w-AlN, Ta at the Al position, charge -1, spin 3/2, about Cs symmetry, nucleus: Al with 4 N at 1.85 to 1.92 Å, 2.93 Å from the atom with the most spin, mean of 2 alike; PBEsol on HSE06 geometries (remark: sensitive to the k-mesh; the sign means little, as η is near 1); quadrupole coupling eQVzz/h of ²⁷Al 1.81 MHz